Computed values

Within DFT (PBEsol), Ti substituting for Si at the coincidence interface of tetragonal MoSi2(110) with Ti-terminated TiN(111) (one solute atom per 0.71 nm², matched at 4:9 surface cells, rotated by 0.1°, TiN strained by 0.9% and 0.6%) (remark: not checked against measurements; an idealized interface, with no sites tried inside the TiN) is found to have a solute binding energy at the most stable site relative to a substitutional site in bulk MoSi2, negative if bound of -0.67 eV. Zr_Hf-Zr_Hf in baddeleyite-type HfO2 (net spin 0 μB at charge 0 and 1 μB at charge -1) was studied in DD-r2SCAN (remark: the host also self-traps holes; such values missed their lab check), where its FWHM at 0 K of the luminescence from hole capture by a centre of charge -1 equals 0.54 eV. Within r2SCAN meta-GGA, Hf_Ge-Vac_Ge in alpha-quartz GeO2 in P3_121, #152 (charge 0, atom: Hf with 5 O at 1.94 to 2.74 Å, part of the defect) is found to have a QTAIM atomic charge of Hf in the ground state of 2.63 e. the transition state of the gas-phase ligand exchange Cu(dmap)2 + SiH(CH3)3 → CuH(dmap) + Si(CH3)3(OCH(CH2N(CH3)2)(CH3)) (doublet path; dmap: 1-dimethylamino-2-propoxide) was studied in ωB97X-D3(BJ), where its incipient Si–O bond distance equals 1.90 Å and its Mayer bond order of the forming Si-O bond equals 0.55. Y_La-Zr_La in A-type La2O3 (charge 0, spin 1/2, about Cs symmetry, nucleus: O with 1 Zr at 2.06 Å and 3 La at 2.45 to 2.94 Å, 2.06 Å from the atom with the most spin) was studied in PBEsol on HSE06 geometries (remark: this charge is never the stable one), where its isotropic ¹⁷O hyperfine constant A_iso equals -10.6 MHz, its A_dip(¹⁷O) (A∥ = A_iso + 2A_dip) equals -1.18 MHz, its e²qQ/h for ¹⁷O equals 0.84 MHz and its atomic spin population (Voronoi partitioning) equals 0.014 electrons. Within r2SCAN meta-GGA, N_C at the perfect screw dislocation in SiC in F-43m, #216 (Burgers vector 1/2⟨110⟩, line along ⟨110⟩, core structure: glide set, reconstructed with a double period, one defect per 12.3 Å of line) is found to have a N nearest-neighbour distance at the dislocation core (q = +1) of 1.82 Å, a Löwdin atomic charge of N at the dislocation core (defect charge state +1) of -0.86 e, a distance of the lowest-energy site from the dislocation core centre, charge state +1 of 3.1 Å and a Voronoi excess volume, before segregation, of its most favourable core site at charge +1 of -4.9 %. Within HSE06-D3(BJ)//r2SCAN+rVV10, the reaction CoCl* + F* + HCl(g) → CoCl2* + HF(g) at a top Co atom (originally bonded to 5 F) on (110) facet of CoF2 (1.25 nm² cell) (remark: not checked against measurements; a structure isn't fully relaxed) is found to have a ΔE_uptake of the ligand of -0.32 eV. One impact of a neutral 15 eV Ar atom on reconstructed F-terminated amorphous SiO2 (incident along the normal, aimed at a point 0.1 Å from the highest atom, which is F, on a line that passes 0.10 Å from F 0.8 Å above the top and 1.02 Å from Si 0.4 Å below the top, slab at 0 K, depths below the host's highest atom, negative above it) was studied in r2SCAN molecular dynamics (remark: the total energy wasn't well conserved; one trajectory, not a mean; a learned potential made the glass), where its total kinetic energy of the slab atoms after 1.3 fs equals 0.00 eV, its total kinetic energy of the slab atoms after 8.9 fs equals 0.00 eV, its total kinetic energy of the slab atoms after 16.7 fs equals 0.12 eV, its total kinetic energy of the slab atoms after 24 fs equals 2.72 eV, its total kinetic energy of the slab atoms after 28.1 fs equals 6.17 eV and its total kinetic energy of the slab atoms after 69.5 fs equals 6.26 eV. a single Co adatom on Ru(0001) with a quarter monolayer of O was studied in RPBE (remark: not checked against measurements; functionals disagree on its spin; the added element's arrangement is assumed), where its hopping barrier along the easiest diffusion direction equals 0.294 eV. Within RPBE//r2SCAN+rVV10, the etch step *Ti + *Br → TiBr(g) (the Ti is an adatom, and takes Br from the terrace) on Ti(0001) with 0.8 Br per nm² on its terrace (1.19 nm² cell) (remark: not checked against measurements; its electronic state is in doubt; r2SCAN+rVV10's magnetism here may be an artefact; the open-shell product is less sure; the saddle may be that of another motion) is found to have an overall barrier including desorption (largest rise from any state to a later one) of 3.99 eV. Within LC-ωPBE, Ge dangling bond back-bonded to two Ge and one O near the Al2O3/Ge(001) interface (0.9 Å into the Ge from interface 1, the upper (001) face of Ge against Al2O3, total charge 0, reaction: Ge• + H2 → Ge-H + H) (remark: one path at one site in one model; not checked against measurements) is found to have a ΔE_rxn (separated reactants → separated products) of 1.21 eV. the reaction Co(acac)3* → Co(acac)2* + acac* on Si-terminated CoSi2(111) precovered with 16.1 Si per nm² (1.49 nm² cell, acac: acetylacetonate) was studied in RPBE//rev-vdW-DF2 (remark: the barrier may be far too high, as the path may not begin at the reactant's lowest pose; DFT didn't follow the whole path; it binds differently on the clean surface; the clean surface's value is doubtful), where its ΔΔE_TS (covered − clean, each vs. gas phase) equals 0.35 eV.